Simulation summary

r2SCAN run on Mn at the Σ11 (113)[1-10] symmetric tilt grain boundary in fcc Cu, substituting for Cu, 1.18 solute atoms per nm² finished: shortest Mn-Cu distance = 2.57 Å, Bader charge of the Mn solute = 0.73 e, expansion normal to the boundary, relative to the clean one = 0.04 Å, magnetic moment of the Mn solute = 3.98 μB